Simulation summary

Formula; Symmetry; Case; Theory; Remark; Result
NaLi2Bi3S6; C2/m; -1.5% biaxial strain in the (010) plane; r2SCAN; -; "lowest optical-branch frequency at the BZ center (negative for an imaginary mode) 45.77 cm^-1; mean electronic dielectric constant ε∞ 8.392; zero-frequency electronic refractive index (directional average) 2.897"
hcp copper; -; -; r2SCAN; -; lowest optical-branch frequency at the BZ center (negative for an imaginary mode) 114.5 cm^-1
3R-MoS2; R3m; +1.5% biaxial strain in the (0001) plane; GFN1-xTB (tight binding); doubtful: it relaxed to a cell whose proportions differ from the given one's by over 8%; lowest optical-branch frequency at the BZ center (negative for an imaginary mode) 232.9 cm^-1
rhombohedral ZnAl; No. 166; lattice fixed to that of CdAl; optB88-vdW; -; lowest optical-branch frequency at the BZ center (negative for an imaginary mode) 37.58 cm^-1
CuPt-ordered InGaAs2; -; -; PBE; -; lowest optical-branch frequency at the BZ center (negative for an imaginary mode) 49.71 cm^-1
monoclinic BiSbSe3; No. 9; -; WC; -; lowest optical-branch frequency at the BZ center (negative for an imaginary mode) 36.22 cm^-1
Cu2O; Pn-3m; +1.2% biaxial strain in the (111) plane; revPBE+D3; -; lowest optical-branch frequency at the BZ center (negative for an imaginary mode) 55.34 cm^-1
trigonal WMoN2; No. 156; under uniaxial strain of +1.5% in the [0001] direction; MACE-MPA-0 (machine-learned potential); -; lowest optical-branch frequency at the BZ center (negative for an imaginary mode) 83.52 cm^-1
rhombohedral magnesium germanium nitride; No. 160; +1.6% (0001) biaxial strain; r2SCAN; -; lowest optical-branch frequency at the BZ center (negative for an imaginary mode) 166.0 cm^-1
InGaAlN3; P3m1; -; PBEsol; -; lowest optical-branch frequency at the BZ center (negative for an imaginary mode) 56.62 cm^-1
tetragonal cupric oxide; No. 131; under uniaxial strain of +2.4% in the [001] direction; LDA; -; lowest optical-branch frequency at the BZ center (negative for an imaginary mode) 172.5 cm^-1
tetragonal GeSi2; No. 119; -; GFN1-xTB (tight binding); -; lowest optical-branch frequency at the BZ center (negative for an imaginary mode) 82.54 cm^-1
trigonal Al3P2Sb; No. 156; -; PBEsol; -; lowest optical-branch frequency at the BZ center (negative for an imaginary mode) 58.38 cm^-1
hexagonal diamond Si; P63/mmc; -1% uniaxial strain along [1-100]; LDA; -; lowest optical-branch frequency at the BZ center (negative for an imaginary mode) 98.58 cm^-1
hexagonal PbGe3; No. 187; -; PBEsol; doubtful: differences from other cells or methods may come from unequal k-meshes, smearings or other settings; lowest optical-branch frequency at the BZ center (negative for an imaginary mode) 22.76 cm^-1
trigonal tellurium; No. 152; P = 3 GPa; PBE+rVV10L; -; lowest optical-branch frequency at the BZ center (negative for an imaginary mode) 79.76 cm^-1